Computed values

ordered Sc₀.₅In₀.₅N (R3̄m, No. 166), uniaxial strain ε = -1.2% along [11̄00]; DFT-PBE; energy relative to the unstrained cell 1.760 meV/atom; uniaxial stress, positive in tension -3.670 GPa
ordered Sn₀.₂₅Ge₀.₇₅C (C2/m, No. 12); PET-OMAD-S (machine-learned potential); volume 13.2 Å³/atom
L12 Ru₃Nb, at 10 GPa; rVV10; lowest optical phonon at the zone centre (negative if imaginary) 152.0 cm⁻¹
ordered SnS₀.₂₅Se₀.₅Te₀.₂₅ (Pm, No. 6); r2SCAN+rVV10 (remark: doubtful); electron effective mass 0.28 m_e
PtLi₂ (P6/mmm, No. 191), constrained to the Li₂Zn lattice; DFT-PBEsol; density of states within about 0.2 eV of the Fermi level 0.335 states/eV per atom; mean Fermi velocity 6.354 10⁵ m/s; shear modulus (Hill average) 20.80 GPa; Young's modulus (Hill average) 55.06 GPa; elastic constant C11 67.63 GPa; elastic constant C12 22.87 GPa
rock-salt KBr (Fm-3m), at 1 GPa; PBE+D3; electron effective mass 0.38 m_e [lab value: KBr (Fm-3m) at ambient pressure: electron mass = 0.7 m_e (polaron mass, cyclotron resonance)]
InGa₂P₃ (P3m1, No. 156), -1.5% (0001) biaxial strain; GLLB-SC; hole mass (harmonic mean over directions) 0.262 m_e
zirconium mononitride (P6₃/mmc, No. 194), uniaxial strain ε = +1% along [0001]; DFT-PBEsol (remark: without LO-TO splitting); highest zone-center phonon 448 cm-1